Computed values

Compound  Symmetry  Case  Method  Lithium uptake in atoms per formula unit
V4O5  I4/m  element: Li  the filling of voids (a learned potential's choice of filling)  1
V5O6  P-1  element: Li  the filling of voids (a learned potential's choice of filling)  1